Calculated properties

| Formula | Space group | Case | Method | Remark | Result |
|---|---|---|---|---|---|
| magnesium monoxide (MgO) | Fm3̄m | primary knock-on oxygen atom, PKA coordinated by 6 Mg, 184-atom supercell, 0 K, recoil direction [-0.38 0.53 1], 33° from the direction to a bonded neighbor, impact parameter 1.1 Å with the Mg atom 1.8 Å ahead, single trajectory, PKA energy 35.7 eV | r2SCAN molecular dynamics | - | time to peak potential energy 62.7 fs; distance between the recoiling atom and its original site at the time of maximum PE 3.37 Å; closest approach between any two magnesium atoms in the cell 2.12 Å; shortest Mg-O interatomic distance in the supercell during the trajectory 1.31 Å; closest approach between any two oxygen atoms in the cell 1.27 Å |
| carbon (C) | Fd3̄m | primary knock-on carbon atom, PKA coordinated by 4 C, 184-atom supercell, 0 K, recoil direction [-1 -0.52 -0.09], 43° from the direction to a bonded neighbor, impact parameter 0.8 Å with the C atom 2.4 Å ahead, single trajectory, PKA energy 39.1 eV | r2SCAN molecular dynamics | - | time to peak potential energy 26.4 fs; distance between the recoiling atom and its original site at the time of maximum PE 2.40 Å; closest approach between any two carbon atoms in the cell 1.06 Å |
| Ge1 Si1 | F4̄3m | primary knock-on germanium atom, PKA bonded to 4 Si, 144-atom supercell, T = 0 K, recoil about 3° off [100] and 52° from the direction to a bonded neighbor, impact parameter 1.8 Å with the Si atom 4.2 Å ahead, single trajectory at a PKA energy of 17.2 eV | r2SCAN molecular dynamics | - | time to peak potential energy 135.4 fs; distance between the recoiling atom and its original site at the time of maximum PE 3.94 Å; closest approach between any two germanium atoms in the cell 2.09 Å; shortest Ge-Si interatomic distance in the supercell during the trajectory 2.05 Å; closest approach between any two silicon atoms in the cell 2.14 Å |
| Ge | Fd-3m | recoiling Ge atom, bonded to 4 Ge, 144-atom cell at 0 K, kicked along [-1 -0.48 0.9], 16° from pointing at a bonded neighbour, on a line that passes 0.7 Å from the Ge atom 2.4 Å ahead, one trajectory after a recoil of 13.1 eV | r2SCAN molecular dynamics | - | time to peak potential energy 179.3 fs; distance between the recoiling atom and its original site at the time of maximum PE 1.78 Å; closest approach between any two germanium atoms in the cell 1.75 Å |
| Si | Fd-3m | recoiling Si atom, bonded to 4 Si, 144-atom cell at 0 K, kicked about 3° off [210], 38° from pointing at a bonded neighbour, on a line that passes 1.4 Å from the Si atom 3.6 Å ahead, one trajectory after a recoil of 17.2 eV | r2SCAN molecular dynamics | - | time to peak potential energy 90.4 fs; distance between the recoiling atom and its original site at the time of maximum PE 2.74 Å; closest approach between any two silicon atoms in the cell 1.80 Å |
| HfO2 | - | recoiling O atom, monoclinic baddeleyite structure, axes a < b < c, β = 99°, bonded to 4 Hf, 192-atom cell at 0 K, kicked about 3° off [-100], 43° from pointing at a bonded neighbour, on a line that passes 1.2 Å from the O atom 2.2 Å ahead, one trajectory after a recoil of 20.6 eV | r2SCAN molecular dynamics | may be off, as a trajectory didn't conserve energy well | time to peak potential energy 59.5 fs; distance between the recoiling atom and its original site at the time of maximum PE 3.01 Å; closest approach between any two hafnium atoms in the cell 3.03 Å; shortest Hf-O interatomic distance in the supercell during the trajectory 1.60 Å; closest approach between any two oxygen atoms in the cell 1.64 Å |